LAK on r²SCAN geometries gives an O atom (bonded to 2 In, 1 Ga and 1 Zn; 3.54 Å from the defect) at an O vacancy (charge 0; the missing O was bonded to 3 In and 1 Zn; nearest metals In at 1.3 Å, In at 2.1 Å, Zn at 2.2 Å, In at 2.9 Å and Ga at 3.0 Å) in non-crystalline InGaZnO4 (remark: such values missed their lab check; a learned potential made the glass) an electric quadrupole coupling constant C_Q of the O-17 nucleus of 1.62 MHz.